Calculated properties

crystal & symmetry & case & method & remark & energy relative to the P63/mmc structure [meV/atom] \\
\hline
γ-CuBr & F-43m & started as zinc blende & LDA & - & -52.53 \\
In1 S1 & F-43m & - & PET-OMat-S (machine-learned potential) & doubtful: it includes the strain energy of another functional's geometry & 258.0 \\
beta-tin Ge & - & - & PBEsol & doubtful & 157.5 \\
CuSe & P63/mmc & started as NiAs type & PW91 & doubtful: it includes the strain energy of another functional's geometry & 73.60 \\